{"compound": "ordered YAs0.75Sb0.25", "space_group": "Cmmm", "system": "neutral As-site vacancy (site 1 of 2), 32-atom cell", "method": "r²SCAN", "density of states within about 0.4 eV of the Fermi energy [states/eV per atom]": 0.158}
{"compound": "Al6TiSc", "space_group": "P4/mmm", "system": "Cd substitutional on Al (next to 8 Al, 2 Sc and 2 Ti), 1 in 24", "method": "GGA-PBEsol", "density of states within about 0.4 eV of the Fermi energy [states/eV per atom]": 0.401}